Simulation summary

Au3InSn3 (R-3)
functional: HSE06
formation energy per atom: 0.0 eV/atom

CaPd4O8 (R-3m)
functional: r2SCAN
formation energy per atom: -0.8 eV/atom